Simulation summary

crystal & system & functional & remark & quadrupole coupling C_Q of ⁶⁷Zn [MHz] \\
\hline
InGaZnO$_4$ in a low-density amorphous state at 5.53 g/cm³ & Zn atom (bonded to 4 O; 2.56 Å from the defect) at an O vacancy holding two H (charge 0; as two H on metals; the missing O was bonded to 1 Ga and 2 Zn; nearest metals Zn at 1.7 Å, Ga at 2.2 Å, Zn at 2.6 Å, Zn at 3.3 Å and Ga at 3.7 Å) & HSE06 on r2SCAN geometries & such values missed their lab check; a learned potential made the glass; includes a lasting rearrangement of the glass & -32.4 \\